DFT results

Q: What does r²SCAN-L give for SrMgO$_{2}$ (P4/nmm) (on the lattice of BaMgO2)?
A: The theoretical smallest direct gap is 3.205 eV.